Computed values

At the r2SCAN+rVV10 level, the reaction O-H* + MoO2Cl2 → O-MoO2Cl* + HCl at a full inhibitor layer of hexafluoroacetylacetone (enol) (bound by Hhfac + OH* → C5HO2F6* + H2O; 2.7 per nm²) on amorphous Al2O3 with 7.2 OH per nm² (1.11 nm² cell) (remark: one patch of a glass that a learned potential made; the slab has a lower form) shows a H–Cl distance of the forming or breaking bond in the activated complex of 1.41 Å, a Mo–O distance of the forming or breaking bond in the activated complex of 1.94 Å, an O–H distance of the forming or breaking bond in the activated complex of 1.45 Å and a Mo–Cl distance of the forming or breaking bond in the activated complex of 2.70 Å. According to r2SCAN+rVV10, the reaction [C6H5N]H* + MoCl5 → [C6H5N]MoCl4* + HCl at a full inhibitor layer of aniline (bound by aniline → C6H6N* + H*; 1.4 per nm²), less one molecule per cell, on dried amorphous SiO2, with strained, exposed Si and 1.4 free OH per nm² (1.45 nm² cell) (remark: one patch of a glass that a learned potential made; the slab has a lower form) has a H–Cl distance of the forming or breaking bond in the activated complex of 1.47 Å, a Mo–N distance of the forming or breaking bond in the activated complex of 2.11 Å, a N–H distance of the forming or breaking bond in the activated complex of 1.42 Å and a Mo–Cl distance of the forming or breaking bond in the activated complex of 2.91 Å.